## Mg5ZnO6 [C2/m], (100) surface plane, 12.8 Å film
LDA results
theoretical smallest direct gap: 3.149 eV

## SnSi2 [Imm2]
HSE06@PBE results
theoretical smallest direct gap: 1.236 eV